Relaxed structures from a DFT study of interstitial Ni at the Frank partial of vacancy type in Si (Fd-3m)

They can include metastable forms and reference structures, such as a clean host or a free molecule. Learned potentials proposed many of the starting structures, and made any amorphous part.

The defect in the dipole's cell (NiSi616, charge +2), relaxed in r2SCAN:
617
Lattice="21.269 -20.057 -2.2998 19.0102 20.057 1.6686 0 0 15.3992" pbc="T T T"
Si 34.039 -6.065 -0.581
Si 34.052 -3.672 -0.596
Si 29.59 -3.16 -0.595
Si 36.278 -2.793 -0.616
Si 31.864 -7.069 -0.543
Si 22.996 -13.386 -0.361
Si 23.027 -11.035 -0.365
Si 29.714 -10.604 -0.443
Si 25.256 -10.165 -0.394
Si 25.288 -7.806 -0.393
Si 20.74 -7.299 -0.358
Si 27.477 -6.803 -0.431
Si 20.732 -4.993 -0.354
Si 27.505 -4.425 -0.413
Si 22.934 -4.216 -0.362
Si 18.609 -1.137 -0.377
Si 18.435 -17.276 -0.336
Si 20.709 -16.524 -0.345
Si 20.739 -14.174 -0.34
Si 16.186 -13.319 -0.302
Si 16.2 -10.956 -0.295
Si 18.483 -10.341 -0.33
Si 18.499 -8.022 -0.338
Si 14.022 -6.879 -0.296
Si 14.039 -4.546 -0.333
Si 16.346 -4.17 -0.348
Si 22.771 -1.936 -0.306
Si 11.761 -9.709 -0.196
Si 11.73 -7.321 -0.165
Si 24.881 -1.106 -0.239
Si 7.357 -6.048 -0.085
Si 24.845 1.16 -0.132
Si 7.39 -3.632 -0.044
Si 9.66 -2.885 -0.048
Si 2.814 -0.382 0.043
Si 7.309 0.441 0.128
Si 27.122 1.403 0.05
Si 9.548 -0.349 0.241
Si 30.737 0.37 1.106
Si 32.966 -0.432 1.197
Si 30.736 -3.897 1.336
Si 32.913 -2.871 1.316
Si 13.185 -1.368 1.27
Si 39.691 -0.381 1.304
Si 37.439 0.397 1.284
Si 30.721 -6.329 1.378
Si 15.465 -1.138 1.428
Si 30.617 2.916 1.374
Si 32.885 3.662 1.368
Si 32.921 6.082 1.407
Si 26.368 -13.26 1.537
Si 26.396 -10.884 1.526
Si 28.576 -9.885 1.486
Si 28.614 -7.495 1.482
Si 24.125 -7.141 1.538
Si 26.312 -3.86 1.534
Si 15.437 1.127 1.525
Si 28.551 7.366 1.489
Si 28.521 9.753 1.518
Si 21.856 -17.287 1.578
Si 24.117 -16.49 1.57
Si 17.318 -14.121 1.615
Si 24.139 -14.128 1.561
Si 19.595 -13.423 1.59
Si 19.623 -11.084 1.59
Si 21.878 -10.318 1.564
Si 15.111 -10.093 1.637
Si 21.898 -7.986 1.562
Si 15.109 -7.749 1.624
Si 17.399 -7.242 1.59
Si 17.421 -4.944 1.578
Si 24.125 -4.814 1.553
Si 19.641 -4.228 1.573
Si 12.968 -3.656 1.59
Si 19.619 -1.923 1.559
Si 21.763 -1.147 1.618
Si 17.547 1.95 1.598
Si 26.262 6.917 1.616
Si 21.799 10.363 1.649
Si 24.079 10.988 1.615
Si 24.093 13.348 1.625
Si 12.835 -10.639 1.711
Si 26.076 -1.569 1.696
Si 21.704 1.153 1.674
Si 17.361 4.228 1.676
Si 23.944 4.196 1.66
Si 12.774 4.416 1.738
Si 26.245 4.584 1.654
Si 19.559 5.009 1.666
Si 19.548 7.315 1.674
Si 14.993 7.803 1.714
Si 21.785 8.045 1.653
Si 15.025 10.162 1.718
Si 17.251 11.041 1.687
Si 17.28 13.393 1.686
Si 19.534 14.187 1.664
Si 19.56 16.537 1.672
Si 21.833 17.293 1.662
Si 8.413 -6.988 1.823
Si 10.659 -6.365 1.785
Si 10.663 -3.946 1.834
Si 23.845 1.925 1.772
Si 12.803 6.795 1.755
Si 10.566 10.585 1.773
Si 3.973 -3.549 1.911
Si 6.245 -2.801 1.899
Si 3.991 2.8 1.945
Si 10.692 3.143 1.931
Si 6.228 3.658 1.935
Si 6.239 6.051 1.91
Si 8.418 7.049 1.878
Si 6.192 -0.389 2.028
Si 27.683 0.14 2.03
Si 3.951 0.408 1.981
Si 10.567 0.679 2.222
Si 29.709 -0.671 2.966
Si 12.611 -0.12 3.139
Si 34.078 0.409 3.144
Si 34.048 -3.657 3.242
Si 29.588 -3.141 3.249
Si 36.279 -2.791 3.233
Si 36.311 -0.397 3.202
Si 31.862 -7.059 3.301
Si 34.037 -6.054 3.266
Si 34.028 2.824 3.274
Si 36.298 3.572 3.264
Si 29.618 3.983 3.338
Si 31.866 7.029 3.347
Si 29.714 -10.601 3.405
Si 27.479 -6.798 3.417
Si 27.511 -4.419 3.433
Si 16.461 -1.901 3.375
Si 14.229 1.582 3.447
Si 29.622 6.405 3.385
Si 18.432 -17.276 3.515
Si 20.708 -16.524 3.506
Si 20.739 -14.174 3.51
Si 22.996 -13.386 3.489
Si 16.185 -13.318 3.547
Si 23.027 -11.034 3.484
Si 18.482 -10.341 3.52
Si 25.256 -10.163 3.455
Si 18.498 -8.023 3.512
Si 25.289 -7.804 3.455
Si 20.739 -7.3 3.491
Si 20.731 -4.994 3.495
Si 14.038 -4.546 3.516
Si 16.345 -4.17 3.502
Si 22.932 -4.218 3.487
Si 18.607 -1.136 3.477
Si 18.547 1.164 3.529
Si 25.172 7.786 3.543
Si 25.17 10.129 3.532
Si 27.444 10.682 3.459
Si 16.2 -10.956 3.555
Si 14.021 -6.88 3.554
Si 22.758 -1.939 3.551
Si 24.865 -1.109 3.615
Si 20.688 1.94 3.589
Si 27.316 3.688 3.578
Si 13.978 3.867 3.638
Si 20.651 4.246 3.588
Si 16.166 4.818 3.611
Si 22.866 4.97 3.583
Si 16.162 7.145 3.63
Si 22.886 7.268 3.575
Si 18.386 7.996 3.604
Si 18.403 10.329 3.607
Si 13.883 10.877 3.649
Si 20.655 11.102 3.58
Si 13.911 13.254 3.642
Si 20.681 13.441 3.584
Si 16.134 14.134 3.614
Si 22.957 14.146 3.558
Si 16.155 16.498 3.608
Si 18.411 17.3 3.599
Si 11.761 -9.709 3.653
Si 11.73 -7.321 3.685
Si 24.834 1.157 3.721
Si 11.666 7.485 3.693
Si 11.705 9.874 3.692
Si 7.357 -6.048 3.765
Si 7.389 -3.632 3.806
Si 9.66 -2.886 3.801
Si 9.559 6.319 3.802
Si 2.809 -0.381 3.894
Si 0.555 0.394 3.873
Si 27.109 1.397 3.898
Si 7.364 2.874 3.863
Si 9.547 3.889 3.85
Si 7.31 0.44 3.978
Si 9.549 -0.35 4.091
Si 30.716 0.378 4.944
Si 32.948 -0.431 5.034
Si 13.183 -1.368 5.12
Si 37.434 0.397 5.143
Si 30.719 -6.326 5.225
Si 30.734 -3.892 5.177
Si 32.911 -2.87 5.162
Si 39.688 -0.382 5.163
Si 30.615 2.921 5.223
Si 32.883 3.667 5.212
Si 28.577 -9.885 5.334
Si 28.614 -7.495 5.329
Si 15.463 -1.139 5.28
Si 32.919 6.085 5.255
Si 28.55 7.369 5.33
Si 21.857 -17.287 5.427
Si 24.117 -16.49 5.419
Si 24.14 -14.128 5.411
Si 19.594 -13.423 5.439
Si 26.368 -13.259 5.387
Si 19.623 -11.084 5.44
Si 26.397 -10.883 5.375
Si 21.878 -10.318 5.413
Si 21.898 -7.986 5.411
Si 17.4 -7.241 5.439
Si 24.125 -7.142 5.387
Si 17.421 -4.943 5.428
Si 24.125 -4.815 5.402
Si 19.642 -4.227 5.423
Si 26.313 -3.863 5.38
Si 12.968 -3.656 5.44
Si 19.617 -1.922 5.414
Si 15.435 1.127 5.379
Si 28.52 9.754 5.364
Si 17.316 -14.121 5.465
Si 15.112 -10.091 5.487
Si 15.109 -7.747 5.473
Si 26.075 -1.574 5.541
Si 21.762 -1.146 5.475
Si 21.696 1.154 5.525
Si 17.543 1.95 5.452
Si 17.36 4.228 5.527
Si 23.942 4.197 5.509
Si 26.243 4.588 5.493
Si 19.558 5.009 5.517
Si 26.261 6.921 5.461
Si 19.548 7.316 5.525
Si 21.785 8.046 5.503
Si 21.799 10.364 5.499
Si 17.251 11.042 5.536
Si 24.079 10.988 5.465
Si 24.093 13.348 5.475
Si 17.28 13.394 5.535
Si 19.534 14.188 5.514
Si 19.561 16.538 5.521
Si 21.833 17.293 5.512
Si 12.837 -10.637 5.56
Si 10.659 -6.365 5.635
Si 23.834 1.927 5.621
Si 12.775 4.415 5.588
Si 12.805 6.792 5.605
Si 14.994 7.8 5.563
Si 15.027 10.159 5.566
Si 10.565 10.592 5.621
Si 8.413 -6.99 5.673
Si 10.662 -3.947 5.684
Si 6.245 -2.801 5.749
Si 8.418 7.051 5.727
Si 3.974 -3.549 5.761
Si 3.95 0.408 5.83
Si 3.991 2.8 5.794
Si 10.693 3.142 5.781
Si 6.228 3.659 5.785
Si 6.239 6.052 5.76
Si 6.192 -0.389 5.878
Si 27.687 0.131 5.87
Si 10.567 0.679 6.071
Si 29.72 -0.681 6.818
Si 12.609 -0.12 6.99
Si 34.036 0.432 6.98
Si 31.86 -7.066 7.145
Si 34.038 -6.07 7.109
Si 34.052 -3.679 7.077
Si 29.594 -3.15 7.1
Si 36.275 -2.794 7.082
Si 36.283 -0.398 7.058
Si 34.017 2.842 7.127
Si 36.296 3.571 7.115
Si 16.458 -1.901 7.226
Si 29.611 4.01 7.173
Si 29.619 6.423 7.231
Si 31.867 7.032 7.196
Si 22.996 -13.387 7.339
Si 23.027 -11.035 7.334
Si 29.714 -10.604 7.252
Si 25.256 -10.165 7.305
Si 25.29 -7.806 7.304
Si 20.741 -7.299 7.341
Si 27.479 -6.802 7.265
Si 20.733 -4.992 7.345
Si 27.511 -4.423 7.282
Si 22.935 -4.217 7.337
Si 18.604 -1.136 7.33
Si 14.226 1.582 7.299
Si 27.445 10.68 7.309
Si 18.432 -17.276 7.365
Si 20.709 -16.525 7.355
Si 20.739 -14.174 7.359
Si 16.185 -13.316 7.397
Si 16.2 -10.954 7.404
Si 18.483 -10.34 7.37
Si 18.499 -8.021 7.361
Si 14.022 -6.879 7.404
Si 14.038 -4.545 7.367
Si 16.345 -4.171 7.352
Si 22.771 -1.937 7.403
Si 18.547 1.165 7.382
Si 20.688 1.941 7.443
Si 27.312 3.707 7.42
Si 20.651 4.247 7.439
Si 22.866 4.972 7.432
Si 22.886 7.27 7.425
Si 25.174 7.785 7.393
Si 25.171 10.128 7.382
Si 20.655 11.103 7.43
Si 20.681 13.441 7.434
Si 22.957 14.145 7.409
Si 18.41 17.299 7.449
Si 11.761 -9.708 7.503
Si 11.73 -7.32 7.535
Si 24.885 -1.109 7.472
Si 13.977 3.867 7.489
Si 16.165 4.819 7.462
Si 16.161 7.146 7.481
Si 11.667 7.485 7.541
Si 18.386 7.997 7.455
Si 11.704 9.874 7.538
Si 18.403 10.329 7.457
Si 13.883 10.875 7.494
Si 13.911 13.251 7.483
Si 16.134 14.134 7.463
Si 16.154 16.498 7.457
Si 7.357 -6.049 7.615
Si 24.829 1.157 7.565
Si 7.39 -3.633 7.656
Si 9.66 -2.886 7.651
Si 2.812 -0.382 7.745
Si 0.559 0.394 7.723
Si 27.102 1.419 7.715
Si 7.364 2.874 7.712
Si 9.547 3.889 7.699
Si 9.559 6.319 7.65
Si 7.309 0.44 7.827
Si 9.548 -0.35 7.94
Si 30.583 0.447 8.808
Si 32.974 -0.496 8.854
Si 30.732 -3.913 9.028
Si 32.92 -2.914 9.005
Si 13.181 -1.368 8.971
Si 39.686 -0.383 9.009
Si 37.427 0.395 8.989
Si 30.719 -6.341 9.074
Si 15.46 -1.139 9.13
Si 30.593 2.967 9.067
Si 32.877 3.67 9.07
Si 32.917 6.089 9.107
Si 26.368 -13.261 9.236
Si 26.395 -10.886 9.224
Si 28.576 -9.891 9.183
Si 28.611 -7.503 9.179
Si 24.129 -7.14 9.236
Si 26.322 -3.861 9.23
Si 15.434 1.127 9.23
Si 28.551 7.369 9.184
Si 28.521 9.755 9.217
Si 21.858 -17.288 9.277
Si 24.117 -16.491 9.269
Si 17.319 -14.114 9.314
Si 24.139 -14.129 9.26
Si 19.598 -13.42 9.289
Si 19.625 -11.081 9.29
Si 21.88 -10.317 9.263
Si 15.113 -10.09 9.337
Si 21.9 -7.984 9.261
Si 15.11 -7.746 9.324
Si 17.402 -7.241 9.289
Si 17.422 -4.943 9.278
Si 24.129 -4.812 9.252
Si 19.643 -4.227 9.273
Si 12.968 -3.656 9.29
Si 19.62 -1.922 9.262
Si 21.766 -1.146 9.323
Si 17.542 1.951 9.304
Si 26.245 4.589 9.348
Si 26.262 6.921 9.313
Si 21.799 10.364 9.35
Si 24.08 10.986 9.316
Si 24.093 13.347 9.325
Si 12.837 -10.634 9.411
Si 26.126 -1.564 9.385
Si 21.704 1.155 9.375
Si 17.36 4.229 9.378
Si 23.944 4.201 9.356
Si 12.774 4.416 9.438
Si 19.559 5.01 9.367
Si 19.548 7.316 9.375
Si 14.992 7.803 9.413
Si 21.785 8.046 9.354
Si 15.024 10.162 9.416
Si 17.25 11.041 9.386
Si 17.28 13.393 9.384
Si 19.533 14.187 9.364
Si 19.56 16.537 9.371
Si 21.833 17.292 9.362
Si 8.413 -6.99 9.523
Si 10.659 -6.365 9.485
Si 10.662 -3.947 9.534
Si 23.844 1.93 9.472
Si 12.803 6.794 9.454
Si 10.565 10.587 9.468
Si 3.974 -3.55 9.611
Si 6.245 -2.801 9.598
Si 3.992 2.8 9.643
Si 10.692 3.143 9.631
Si 6.228 3.658 9.634
Si 6.239 6.051 9.609
Si 8.418 7.049 9.576
Si 6.194 -0.389 9.727
Si 27.755 0.173 9.686
Si 3.953 0.408 9.679
Si 10.566 0.68 9.921
Ni 31.758 -0.084 10.709
Si 29.612 -0.785 10.822
Si 12.608 -0.12 10.84
Si 34.083 0.433 10.839
Si 34.045 -3.675 10.945
Si 36.276 -2.81 10.934
Si 36.307 -0.422 10.909
Si 31.86 -7.067 11
Si 34.037 -6.067 10.966
Si 29.575 -3.228 10.966
Si 34.03 2.842 10.975
Si 36.303 3.58 10.964
Si 29.61 4.011 11.044
Si 31.868 7.036 11.049
Si 29.713 -10.603 11.104
Si 27.47 -6.826 11.118
Si 27.491 -4.459 11.138
Si 16.459 -1.901 11.075
Si 14.225 1.582 11.149
Si 29.622 6.423 11.088
Si 18.434 -17.277 11.212
Si 20.709 -16.525 11.204
Si 20.738 -14.175 11.209
Si 22.995 -13.389 11.189
Si 16.187 -13.315 11.248
Si 23.025 -11.039 11.184
Si 18.485 -10.338 11.22
Si 25.253 -10.173 11.155
Si 18.502 -8.019 11.211
Si 25.282 -7.817 11.156
Si 20.744 -7.296 11.191
Si 20.736 -4.989 11.195
Si 14.038 -4.545 11.217
Si 16.345 -4.17 11.202
Si 22.941 -4.212 11.185
Si 22.79 -1.931 11.242
Si 18.604 -1.136 11.177
Si 18.55 1.164 11.232
Si 25.175 7.784 11.245
Si 25.172 10.127 11.233
Si 27.445 10.68 11.16
Si 16.201 -10.953 11.255
Si 14.022 -6.879 11.254
Si 24.908 -1.1 11.305
Si 20.693 1.941 11.292
Si 27.311 3.705 11.279
Si 13.976 3.868 11.339
Si 20.653 4.246 11.288
Si 16.165 4.82 11.312
Si 22.868 4.971 11.283
Si 16.161 7.147 11.331
Si 22.887 7.268 11.276
Si 18.386 7.997 11.305
Si 18.403 10.329 11.306
Si 13.882 10.877 11.346
Si 20.655 11.102 11.28
Si 13.908 13.254 11.336
Si 20.681 13.44 11.283
Si 16.133 14.131 11.312
Si 22.957 14.144 11.258
Si 16.152 16.495 11.304
Si 18.408 17.298 11.299
Si 11.762 -9.707 11.355
Si 11.73 -7.32 11.386
Si 24.868 1.165 11.401
Si 11.666 7.486 11.391
Si 11.703 9.875 11.388
Si 7.358 -6.049 11.465
Si 7.39 -3.633 11.506
Si 9.66 -2.885 11.501
Si 9.546 3.89 11.549
Si 9.559 6.319 11.5
Si 2.813 -0.382 11.592
Si 0.56 0.393 11.569
Si 27.153 1.409 11.584
Si 7.364 2.874 11.562
Si 7.31 0.44 11.677
Si 9.548 -0.349 11.79
Si 30.658 0.425 12.682
Si 13.182 -1.368 12.821
Si 32.945 -0.481 12.765
Si 37.442 0.395 12.836
Si 30.722 -6.349 12.932
Si 30.736 -3.926 12.894
Si 32.913 -2.904 12.874
Si 39.695 -0.383 12.856
Si 30.604 2.956 12.936
Si 32.884 3.67 12.917
Si 28.576 -9.892 13.037
Si 28.611 -7.504 13.034
Si 15.461 -1.138 12.979
Si 32.92 6.09 12.956
Si 28.552 7.369 13.039
Si 21.858 -17.287 13.127
Si 24.117 -16.491 13.119
Si 24.139 -14.129 13.111
Si 19.596 -13.423 13.139
Si 26.368 -13.262 13.087
Si 19.624 -11.083 13.14
Si 26.395 -10.887 13.076
Si 21.878 -10.318 13.114
Si 21.898 -7.986 13.112
Si 17.401 -7.241 13.139
Si 24.126 -7.142 13.088
Si 17.423 -4.943 13.127
Si 24.125 -4.815 13.104
Si 19.644 -4.226 13.122
Si 26.314 -3.863 13.084
Si 12.968 -3.656 13.14
Si 19.626 -1.921 13.106
Si 15.435 1.128 13.078
Si 28.521 9.755 13.068
Si 17.318 -14.121 13.164
Si 15.112 -10.091 13.188
Si 15.11 -7.746 13.173
Si 26.101 -1.568 13.24
Si 21.774 -1.147 13.163
Si 21.72 1.154 13.219
Si 17.544 1.951 13.152
Si 17.361 4.229 13.227
Si 23.946 4.197 13.208
Si 26.246 4.587 13.205
Si 19.56 5.009 13.217
Si 26.264 6.919 13.165
Si 19.548 7.316 13.225
Si 21.785 8.045 13.204
Si 21.799 10.363 13.2
Si 17.25 11.041 13.236
Si 24.08 10.986 13.166
Si 24.093 13.347 13.175
Si 17.279 13.393 13.234
Si 19.533 14.187 13.213
Si 19.56 16.537 13.22
Si 21.833 17.292 13.211
Si 12.837 -10.637 13.261
Si 10.659 -6.365 13.336
Si 23.866 1.925 13.314
Si 12.774 4.417 13.287
Si 12.803 6.795 13.304
Si 14.992 7.803 13.263
Si 15.024 10.162 13.266
Si 10.565 10.586 13.32
Si 8.413 -6.99 13.373
Si 10.662 -3.946 13.384
Si 6.245 -2.801 13.448
Si 8.417 7.05 13.427
Si 3.974 -3.55 13.461
Si 3.952 0.408 13.528
Si 3.991 2.8 13.494
Si 10.692 3.144 13.481
Si 6.228 3.658 13.484
Si 6.238 6.051 13.459
Si 6.193 -0.389 13.576
Si 27.708 0.155 13.577
Si 10.566 0.679 13.771
Si 29.72 -0.689 14.548
Si 36.301 -0.399 14.744
Si 12.609 -0.12 14.689
Si 34.06 0.419 14.687
Si 34.025 2.832 14.822
Si 36.299 3.571 14.813
Si 16.463 -1.901 14.922
Si 29.613 4 14.903
Si 29.622 6.416 14.941
Si 31.868 7.031 14.899
Si 14.226 1.583 14.998
Si 27.445 10.68 15.011
Si 18.556 1.164 15.077
Si 20.7 1.939 15.135
Si 27.313 3.694 15.133
Si 20.653 4.245 15.138
Si 22.868 4.968 15.133
Si 22.887 7.267 15.125
Si 25.175 7.784 15.095
Si 25.171 10.127 15.083
Si 20.655 11.102 15.129
Si 20.681 13.44 15.133
Si 22.957 14.145 15.108
Si 18.41 17.298 15.148
Si 13.976 3.869 15.188
Si 16.165 4.82 15.161
Si 16.161 7.147 15.18
Si 11.666 7.485 15.241
Si 18.385 7.997 15.154
Si 11.704 9.875 15.24
Si 18.403 10.329 15.156
Si 13.882 10.877 15.197
Si 13.91 13.253 15.19
Si 16.134 14.13 15.164
Si 16.154 16.493 15.161
Si 0.563 0.394 15.42
Si 7.363 2.875 15.412
Si 9.546 3.889 15.399
Si 9.559 6.319 15.351
